Computed values

triclinic C10H12N2O8Te2 (P-1)
functional: MS2
electron effective mass: 2.20 m_e

rhombohedral Sr2AgO2Br (R-3m)
functional: SCAN
remark: doubtful
reciprocal of the direction-averaged inverse hole effective mass: 5.682 m_e

trigonal CoCu2 (P-3m1), (0001) plane strained biaxially by -3%
functional: mBEEF
magnetic moment per atom: 0.6 μB/atom

orthorhombic Sr3Mn2O5 (Cmmm)
functional: DFT-r2SCAN
magnetic moment per atom: 0.7 μB/atom

cubic AgMnF3 (Pm-3m)
functional: r2SCAN+SOC
D(E) averaged from about 0.2 eV below to about 0.2 eV above EF: 0.179 states/eV per atom
largest atomic spin magnetic moment: 4.524 Bohr magnetons
largest magnitude of the atomic orbital moment μL: 0.004 Bohr magnetons

Li3GaN2 (Ia-3), -3% biaxial strain in the (110) plane, other dimensions held
functional: DFT-r2SCAN
lowest zone-center optical phonon frequency (negative if imaginary): 163.1 cm⁻¹
average electronic part of the relative permittivity: 4.629
polarization-averaged long-wavelength refractive index: 2.152

triclinic C22H12O4 (P-1)
functional: PBEsol+D3(BJ)
calculated energy gap: 1.9 eV

BaPdPt2O6 (Cmmm)
functional: DFT-PBEsol
V/N: 13 Å³/atom

BiSbOSe2 (Cmc21)
functional: mBJ
electron effective mass: 0.52 m_e

rhombohedral ordered CsSn0.5Ge0.5I3 (R3m), uniaxial strain ε = -2% along [11-20]
functional: DFT-PBEsol
cell parameter a: 8.448 Å
length of lattice vector c: 41.96 Å
mass per unit volume: 4.741 g cm⁻³
average nearest-neighbour interatomic distance: 3.183 Å
shortest Sn nearest-neighbour distance: 3.021 Å
distance from tin to the furthest atom in its first coordination sphere: 3.096 Å

trigonal NbWMoSe6 (P3m1)
functional: rVV10
lowest zone-center optical phonon frequency (negative if imaginary): 19.42 cm⁻¹

Ru3CoAl4 (I4/mmm), +1% biaxial strain in the (110) plane
functional: MACE-MPA-0 (machine-learned potential)
strain energy Es: 3.151 meV/atom
average in-plane stress (tensile positive): 3.809 GPa

rhombohedral WTi2Mo2C5 (R3m), (0001) plane strained biaxially by -3.6%
functional: DFT-r2SCAN
cell parameter a: 2.955 Å
length of lattice vector c: 39.10 Å
mass per unit volume: 8.956 g cm⁻³
average nearest-neighbour interatomic distance: 2.139 Å
shortest W nearest-neighbour distance: 2.134 Å
distance from tungsten to the furthest atom in its first coordination sphere: 2.164 Å

orthorhombic Co4CuAl3 (Pmmm), at 1.5 GPa
functional: DFT-PBEsol
cell parameter a: 2.819 Å
unit-cell parameter b: 3.951 Å
length of lattice vector c: 7.925 Å
mass per unit volume: 7.154 g cm⁻³
average nearest-neighbour interatomic distance: 2.417 Å
mean distance between the Co site and its first-shell neighbors: 2.488 Å

Cs2SnCl3Br (I4mm)
functional: DFT-PBEsol
θD^el: 139.0 K

orthorhombic TiMo3Se6Te2 (Imm2), at 4 GPa
functional: r2SCAN+D3(BJ)
D(E) averaged from about 0.4 eV below to about 0.4 eV above EF: 0.382 states/eV per atom